Task: estimate the r2SCAN result for an O atom (neighbours Zn at 1.94 Å (which has 5 O), Zn at 2.06 Å (4 O), In at 2.08 Å (5 O), In at 2.17 Å (5 O)) in amorphous InGaZnO4 (defect-free, quenched sample 1) (remark: not checked against measurements; a learned potential made the glass).
Answer: O 1s BE shift (initial state only) vs. mean O BE of the defect-free film 0.08 eV